Computed values

wurtzite ZnO (P6$_3$mc, no. 186), oxygen-site sulfur, charge +1, spin 1/2, about C1 symmetry, nucleus: S with 4 Zn at 2.26 to 2.28 Å, part of the defect and with the most spin
functional: r²SCAN on HSE06 geometries
remark: this charge is never the stable one; not fully relaxed; probably depends on the cell's size; sensitive to the k-mesh; the isotropic part lacks core polarization
isotropic ³³S hyperfine coupling a: 7.37 MHz
axial ³³S hyperfine coupling b (A∥ = a + 2b): 10.7 MHz

bilayer of BiTeI (I-Bi-Te from the bottom) on BiTeI (Te-Bi-I from the bottom) in AbC BcA stacking, atomic planes listed from the bottom, A/B/C for anions and a/b/c for cations
functional: DFT-LDA
remark: not checked against measurements
energy relative to AbC AbC stacking: 6.72 meV per unit cell
interlayer spacing between the facing atomic planes: 3.140 Å
interlayer shear mode of rigid layers: 10.8 cm-1
interlayer breathing mode of rigid layers: 23.1 cm-1

Mo$_3$Si (Pm$\bar{3}$n, no. 223), randomly placed interstitial O atoms, c = 3.1/100 per lattice site, no phonons, direction-averaged
functional: PBEsol + Kubo-Greenwood
remark: not checked against measurements; the interstitials may not be on their most stable site; another site could change it twofold or more
residual resistivity: 43.7 μΩ cm
residual resistivity per defect concentration: 14 μΩ cm per % of sites

monoclinic HfO$_2$ (P2$_1$/c, no. 14), oxygen vacancy defect adjacent to hafnium-site silicon, on O bonded to 3 Hf at 2.08 Å on average, magnetization 0 μB per cell at charge -2 and 1 μB per cell at charge -3, not the lowest-energy form at charge -2
functional: r2SCAN meta-GGA
remark: it has rearranged away from the named sites; one charge is never the lowest (negative U); such values missed their lab check
relaxation energy (charge -2, from the geometry of charge -3): 1.09 eV
Huang Rhys factor (charge -2, from the geometry of charge -3): 26
effective phonon energy (charge -2, along the -2/-3 configuration coordinate): 35 meV
effective phonon energy (charge -3, along the -2/-3 configuration coordinate): 31 meV

hydroxylated α-Al$_2$O$_3$(0001) surface with 15.3 bridging OH groups per nm², N atom (in a molecule with no bond to the surface; bonded to H, N and C; donating an H bond to O) of intact adsorbed benzotriazole, adsorbate coverage of 0.73 per nm²
functional: PBEsol ΔSCF on r²SCAN+rVV10 geometries
remark: its lab check passed, but had no case like this
core-level N 1s binding energy (from the vacuum level of the adsorbate-free surface, calibrated to one measured line): 405.18 eV

one O2 molecule on free-standing monolayer 1H-MoS2 with a vacancy of one Mo and three of its S neighbours (cut from the upper face)
functional: rev-vdW-DF2 on r²SCAN+rVV10 geometries
remark: r2SCAN+rVV10 missed its lab check on the few such cases measured; the defect has reconstructed, with an atom moved to another site; one such state, which may not be the lowest
energy relative to the free gas (dissociated and chemisorbed): -4.13 eV

interstitial H near the interface of nitrided SiO2 on Si(110), d = 9.4 Å into Si, interface 1, q = +1: bonded to 2 Si, q = -1: bonded to 1 Si, E$_F$ at VBM of Si, referenced to H$_2$ molecules
functional: r2SCAN meta-GGA
remark: one site in one model; not checked against measurements
formation energy (charge +1): 1.01 eV
formation energy (charge 0): 1.62 eV

gas-phase dissociative ionization e⁻ + Co(CO)(NO)(PMe3) → Co(NO)(PMe3) + CO⁺ + 2 e⁻
functional: r²SCAN-D4//ωB97X-D3(BJ)
remark: not checked against measurements
thermochemical threshold energy at 0 K: 16.05 eV